Simulation summary

crystal & space group & system & theory & remark & E_surf [J m-2] \\
\hline
Cs2ThB6O12(10-11) surface & R-3, #148 & - & r2SCAN+rVV10 & - & 0.3 \\
SrPdP(120) surface & P21/c, #14 & - & r2SCAN & - & 0.8 \\
Th2CoSi3(103) surface & Imm2, #44 & no spin & r2SCAN+rVV10 & - & 1.7 \\
Rb2YbI2Cl2(114) surface & I4/mmm, #139 & - & r2SCAN+rVV10 & perhaps lowered by a distortion & 0.4 \\
CuFeS2 & I-42d & (112) surface & r2SCAN+rVV10 & may be polar & 0.9 \\
L12 VRh3(100) surface & - & - & r2SCAN+rVV10 & - & 3.2 \\
Er3Pt4 & R-3 & (10-10) surface & r2SCAN & - & 1.4 \\
HfZrO2 & P-6 & (10-12) surface & r2SCAN & - & 1.7 \\